DFT results

Task: estimate the spin-polarised G₀W₀@HSE06 result for GeVO$_3$ (R-3, #148) (start: HSE06).
Answer: energy of the lowest unoccupied d state relative to the CBM (G0W0 on HSE06) 1.49 eV